Li2BaTiO4 [I-42m] by PBEsol+D3(BJ) (remark: without LO-TO splitting) → highest zone-center phonon 722 cm⁻¹
zinc metasilicate ilmenite, at 2.5 GPa by r2SCAN (remark: without LO-TO splitting) → highest zone-center phonon 803 cm⁻¹
Mg3Zn5S7Se [P3m1] by r2SCAN (remark: without LO-TO splitting) → highest zone-center phonon 421 cm⁻¹
Ir3Zn [Cmmm] by PET-MAD-S 1.6 (machine-learned potential) (remark: without LO-TO splitting) → highest zone-center phonon 212 cm⁻¹
WGa [Cmcm] by MACE-MPA-0 (machine-learned potential) (remark: without LO-TO splitting) → highest zone-center phonon 222 cm⁻¹
SrCaAg2Au2Si4 [C222], on the lattice of SrCaAg2Cu2Si4 by r2SCAN (remark: without LO-TO splitting) → highest zone-center phonon 479 cm⁻¹
TaNb3VN5 [P3m1] by PET-OMat-S (machine-learned potential) (remark: without LO-TO splitting) → highest zone-center phonon 658 cm⁻¹
CuAl4GaO8 [R3m] by r2SCAN (remark: without LO-TO splitting) → highest zone-center phonon 801 cm⁻¹
Al5N2P2As [R3m] by PBEsol (remark: without LO-TO splitting) → highest zone-center phonon 698 cm⁻¹
BaLaRu2Ge2 [P4mm] by PET-OMAD-S (machine-learned potential) (remark: without LO-TO splitting) → highest zone-center phonon 242 cm⁻¹
1T-titanium(IV) telluride, +1.5% uniaxial strain along [1-100], other dimensions held by r2SCAN+D3(BJ) (remark: without LO-TO splitting) → highest zone-center phonon 269 cm⁻¹
SnMoS2Se2 [P-6m2] by r2SCAN+rVV10 (remark: without LO-TO splitting) → highest zone-center phonon 374 cm⁻¹